Simulation summary

| formula | space group | functional | remark | energy of mixing from BeSiP2 and BeSiAs2 in the I-42d structure [meV/atom] |
|---|---|---|---|---|
| AsBe2P3Si2 | C2 | SOGGA | doubtful: it includes the strain energy of another functional's geometry | 3.924 |